Calculated properties

## tetragonal Sr2CdInBi4 in I-4m2
LDA results
mean atomic volume: 29.1 Å³ per atom